Computed values

HSE06 hybrid DFT gives As on Zr's site in monoclinic ZrO2 (space group P21/c) (net spin 1 μB at charge 0 and 0 μB at charge -1) (remark: one charge is never the lowest (negative U); such values missed their lab check) a relaxation energy (charge 0, from the geometry of charge -1) of 0.98 eV, a Huang Rhys factor (charge 0, from the geometry of charge -1) of 23, an effective phonon energy (charge 0, along the 0/-1 configuration coordinate) of 36 meV, a relaxation energy (charge -1, from the geometry of charge 0) of 1.31 eV, a Huang Rhys factor (charge -1, from the geometry of charge 0) of 32 and an effective phonon energy (charge -1, along the 0/-1 configuration coordinate) of 37 meV. r2SCAN with half a core hole predicts that an O atom (neighbours In at 2.07 Å (which has 5 O), In at 2.08 Å (5 O), In at 2.22 Å (6 O)) in amorphous In2O3 (quenched sample no. 7, free of defects, convolved with a 1 eV broadening function, energies calibrated on the observed peak of ZnO) (remark: such values missed their lab check; a learned potential made the glass) has an onset of the O K-edge absorption (where the cross-section reaches 0.25 Mb) of 530.90 eV, a centroid of the O K-edge absorption (over 528 to 548 eV) of 538.15 eV, a peak energy of the O K-edge absorption (1st of 2 peaks) of 533.2 eV and a peak energy of the O K-edge absorption (2nd of 2 peaks) of 537.1 eV. RPBE on rescaled r2SCAN geometries gives the bound F–vacancy pair, with the vacancy on the Ni site, in NiSi2 (space group No. 225) (F neighboring 2 Si, after a single Si hop from its own site to one normally held by Ni, counting the energy to form the vacancy, F2 gas as F source, removed Ni sent to its elemental reservoir) (remark: not checked against measurements) a solution energy (without zero-point energy) of 1.36 eV and a solution energy (with zero-point energy from r2SCAN) of 1.38 eV. PBEsol ΔSCF on r2SCAN geometries gives a defect pair of aluminum on the silicon site and chlorine on the carbon site (AlSi–ClC) in 4H-CSi (4H polytype, charge 0, on the Si site with 4 C at 1.89 to 1.90 Å and the C site with 4 Si at 1.88 to 1.90 Å, atom: Al with 3 C at 1.91 Å and 1 Cl at 2.28 Å, part of the defect) (remark: such values missed their lab check, which had only other elements) a core-level Al 2p binding-energy shift (relative to Al on Si's site at charge -1) of 1.28 eV. RPBE at r2SCAN's lattice predicts that a defect pair of carbon on the phosphorus site and a vacancy on the phosphorus sublattice (CP–VP) in cubic InP (space group No. 216) (charge 0, C1 symmetry, local vibrational mode: the highest of 3, mainly a stretch of In-C) has a harmonic wavenumber (64-site cell, one k-point) of 562 cm-1. LAK on r2SCAN geometries gives an O atom (bonded to 2 In and 2 Zn; 3.78 Å from the defect) at interstitial H (charge -1; as a hydroxyl; nearest metals In at 2.5 Å, In at 2.7 Å, In at 2.8 Å, In at 2.8 Å and In at 3.1 Å) in amorphous In-Zn oxide (In:Zn = 1:1) (remark: such values missed their lab check; a learned potential made the glass; it may ionize in a larger cell; metals trap two of the electrons, and in HSE06 such forms are almost never as stable as charge +1) a quadrupole coupling C_Q of ¹⁷O of 1.87 MHz. LDA on PBEsol geometries gives randomly distributed C interstitials in CoSi2 (space group No. 225) (12.1 per 100 lattice sites, begun on the site that a DFT search chose, begun with parallel moments) (remark: the interstitials may not be on their most stable site; many defects may have changed form on relaxing; some light atoms bonded to each other; not fully relaxed) a mean size of an atom's magnetic moment of 0.00 μB and a largest size of an atom's magnetic moment of 0.00 μB. RPBE on r2SCAN geometries gives germanium diffusing by the vacancy mechanism in RuSi (space group No. 221) (occupying the Ru lattice site, associated with a missing Ru atom) (remark: the same calculation in r2SCAN missed its lab check; may not be converged with the cell's size; an upper bound) an activation energy of diffusion at a fixed vacancy concentration of 2.51 eV. LAK + Landauer transport gives intergranular F in hcp Ru (Σ7 (0001) twist boundary) (replacing Ru, 0.75 solute atoms per nm²) (remark: the same calculation in r2SCAN missed its lab check on pure metals' clean boundaries; may not be converged) a specific resistance added to the clean boundary's of -0.006 fΩ m², a specific resistance of 0.628 fΩ m², a mean electron reflection probability of 51.5 % and a Landauer conductance per area of 0.8209 ×10¹⁵ S/m². r2SCAN+rVV10 predicts that the band of the antisymmetric Ge-H stretch of GeH3 bonded to Si (one mode per cell) at the reacting site after the step GeH4(g) → GeH3* + H* (at the two atoms of one dimer (bare Si and bare Si)) on Si0.5Ge0.5(001)-2×1 (clean) (2.5 nm² supercell) (remark: not checked against measurements; the product may have lower forms) has an infrared intensity (per cell, field normal to the surface) of 0.6 km/mol. r2SCAN on r2SCAN+rVV10 geometries predicts that a Si atom (in Br3Si; bonded to 3 Br, and to O of the surface) of reacted SiBr4 (split into Br3Si (on Hf and O) and Br (on Hf)) on bare (-111) surface of monoclinic HfO2 (surface concentration Γ = 0.76 nm⁻²) (remark: other products may be lower) has a Bader charge of Si (ground state) of 2.78 e, a Bader charge of Si (with the core hole, counting its charge) of 1.93 e and an adsorbate's gain of Bader electrons with the core hole (which overstates the charge transfer) of 0.29. LAK on r2SCAN geometries gives a Zn atom (bonded to 4 O; 3.67 Å from the defect) at two interstitial H from a split H2 (charge 0; as one H on metal and a hydroxyl; the metals nearest to either H are Zn at 1.6 Å, Zn at 2.4 Å, In at 2.5 Å, Zn at 2.6 Å and In at 2.7 Å) in non-crystalline In-Zn oxide of metal composition In:Zn = 2:1 (remark: such values missed their lab check; a learned potential made the glass; the sign means little, as η is near 1) a quadrupole coupling C_Q of ⁶⁷Zn of -20.3 MHz. DFT (PBEsol) predicts that AsB (space group No. 216) (under [210] uniaxial tensile stress) has a true tensile stress (at 15% tensile strain) of 30.1 GPa, a true tensile stress (at 17.5% tensile strain) of 32.4 GPa, a true tensile stress (at 20% tensile strain) of 34.0 GPa, a true tensile stress (at 22.5% tensile strain) of 34.7 GPa, a true tensile stress (at 25% tensile strain) of 34.5 GPa and a true tensile stress (at 27.5% tensile strain) of 33.9 GPa. HSE06 hybrid DFT predicts that an N dangling bond backed by two Al and one Ga, with the N replaced by Se, near the Si3N4/polar Al0.25Ga0.75N interfaces (depth 1.0 Å in the Al0.25Ga0.75N, N-polar (000-1) face against Si3N4, interface 2) (remark: one site in one model; its depth differs with its charge; this method missed its lab check) has an isotropic N-14 hyperfine coupling of the atom with the most spin (charge state +1) of 45.4 MHz. r2SCAN meta-GGA gives a Ga atom (bonded to 4 O; to 5 O without the defect; 2.28 Å from the defect) at an O vacancy holding two H (charge 0; as two H on metals; the missing O was bonded to 2 In, 1 Ga and 1 Zn; nearest metals In at 2.0 Å, In at 2.2 Å, Ga at 2.3 Å, Zn at 2.8 Å and Ga at 3.3 Å) in amorphous multicomponent oxide with In, Ga and Zn cations in a mole ratio of 3:1:2 (remark: such values missed their lab check; a learned potential made the glass; includes a lasting rearrangement of the glass) a quadrupole coupling C_Q of ⁷¹Ga of 12.6 MHz and a field-gradient asymmetry η of 0.54. HISS predicts that interstitial Ta in alpha-Al2O3 (space group R-3c) (net spin 1 μB at charge +4 and 0 μB at charge +3) (remark: the same atoms are lower as another defect; a lower electronic state was found; an unsure charge correction; one vibration describes it poorly; such values missed their lab check) has a Huang Rhys factor (charge +4, from the geometry of charge +3) of 35, an effective phonon energy (charge +4, along the +4/+3 configuration coordinate) of 37 meV, a Huang Rhys factor (charge +3, from the geometry of charge +4) of 45, an effective phonon energy (charge +3, along the +4/+3 configuration coordinate) of 54 meV, an emission width at 0 K (electron capture at charge +4) of 0.58 eV and an emission width at 0 K (hole capture at charge +3) of 0.61 eV. PBEsol on HSE06 geometries gives a defect pair of silicon on the germanium site and a vacancy on the germanium sublattice (SiGe–VGe) in rutile GeO2 (space group No. 136) (charge -2, spin 1, about C1 symmetry, nucleus: Si with 6 O at 1.76 to 1.81 Å, part of the defect, 5.4 Å from the atom with the most spin) (remark: the isotropic part lacks core polarization) an isotropic ²⁹Si hyperfine coupling a of 10.8 MHz and an axial ²⁹Si hyperfine coupling b (A∥ = a + 2b) of -0.30 MHz. DD-RSH-CAM gives bismuth on the selenium site (BiSe) in ordered Mg0.5Zn0.5Se (space group No. 115) (alloy with an ordered atomic arrangement) (remark: this method missed its lab check on levels) an emission width at 300 K (hole capture at charge -1) of 0.40 eV. r2SCAN meta-GGA predicts that an In atom (bonded to 6 O; 3.45 Å from the defect) at interstitial H (charge -1; as a hydroxyl; nearest metals Ga at 2.5 Å, In at 2.7 Å, Ga at 2.7 Å, In at 2.9 Å and Ga at 3.1 Å) in amorphous In-Ga-Zn oxide (In:Ga:Zn = 3:1:1) (remark: not checked against measurements; a learned potential made the glass; it may ionize in a larger cell; metals trap two of the electrons, and in HSE06 such forms are almost never as stable as charge +1; includes a lasting rearrangement of the glass; without the cell's charged background, about 0.2 eV higher per unit of positive charge; with the core hole its sign may differ) has an initial-state In 1s binding-energy shift (relative to its element's mean in the defect-free film) of 0.20 eV and an initial-state In 1s binding-energy shift (relative to the same atom without the defect) of 0.30 eV. LAK on r2SCAN geometries gives an In atom (bonded to 5 O; 3.23 Å from the defect) at an O vacancy (charge 0; the missing O was bonded to 3 In and 1 Ga; nearest metals Ga at 1.6 Å, In at 2.1 Å, In at 2.3 Å, In at 2.6 Å and In at 3.2 Å) in non-crystalline In-Ga oxide of metal composition In:Ga = 1:1 (remark: such values missed their lab check, which had only other elements; a learned potential made the glass) a quadrupole coupling C_Q of ¹¹⁵In of 190 MHz. RPBE gives Mg solute atom in the Σ7 (321)/[-111] symmetric tilt GB in face-centred cubic Rh (one segregated atom for every 0.81 nm² of boundary) (remark: only its sign in r2SCAN was checked against measurements) a Rice-Wang change in the work of separation per solute atom (negative if embrittling) (solute at its most stable site on either fracture surface) of -0.78 eV. r2SCAN ΔSCF gives the nearest metal to an H on metal at interstitial H (charge -1) in amorphous In-Ga-Zn oxide (In:Ga:Zn = 2:3:1) (remark: not checked against measurements; a learned potential made the glass; some sites include a lasting rearrangement of the glass; most sites probably have a lower form) a scatter (1σ) of the core-level Zn 2p binding-energy shift (over 6 sites where that is Zn) of 0.38 eV. r2SCAN meta-GGA predicts that an O atom (bonded to 1 In, 1 Ga and 1 Zn at 1.80 to 2.10 Å) (the higher in coupling of 2 such) in amorphous multicomponent oxide with In, Ga and Zn cations in a mole ratio of 1:1:2 (quenched structure 8, no defects) (remark: such values missed their lab check; a learned potential made the glass) has a quadrupole coupling C_Q of ¹⁷O of 4.65 MHz and a field-gradient asymmetry η of 0.49. PBEsol ΔSCF on r2SCAN+rVV10 geometries gives a surface Pd atom (bonded to H and 9 Pd; level with the adsorbate-free surface's top heavy atom; one of 6 alike) beside reacted trisilylamine (split into H6NSi3 (on Pd) and 3 × H (on Pd)) on uncovered (111) face of palladium (surface concentration Γ = 0.95 nm⁻²) (remark: its lab check passed, but had no case like this; other products may be lower) a core-level Pd 3d5/2 binding energy (from the Fermi level, calibrated to one measured line) of 335.02 eV and a core-level Pd 3d5/2 binding-energy shift (relative to the substrate's own line) of -0.07 eV.